| crystal | symmetry | system | theory | cohesive stress at a rigid separation of 0.25 Å [GPa] | cohesive stress at a rigid separation of 0.45 Å [GPa] | cohesive stress at a rigid separation of 0.54 Å [GPa] | cohesive stress at a rigid separation of 0.65 Å [GPa] | cohesive stress at a rigid separation of 0.9 Å [GPa] | cohesive stress at a rigid separation of 1.4 Å [GPa] |
|---|---|---|---|---|---|---|---|---|---|
| Ru | P63/mmc | cleavage through a sheet of Fe on Ru sites in the (0001) plane, 3.95 Fe per nm² or 1 per 4 primitive cells of the plane, neutral cell, cut between atomic planes 2.13 Å apart | r²SCAN | 30.2 | 36.7 | 37.2 | 36.7 | 32.3 | 20.4 |